First-principles data

Within DFT-r2SCAN, polar orthorhombic Hf0.5Zr0.5O2 (space group Pca2_1) with 6.25% of the cations replaced by Ge and 6.25% by Ti (no applied stress, one quasirandom Hf14Zr14Ge2Ti2O64 supercell, single-domain homogeneous reversal by way of the T phase (P4_2/nmc)) (remark: not checked against measurements) is found to have a switching barrier of 21.3 meV per formula unit, an energy of the reversed state relative to the start, with the dopants left in place of 9.3 meV per formula unit and a spontaneous polarization (half the charge switched along c) of 35.9 μC/cm².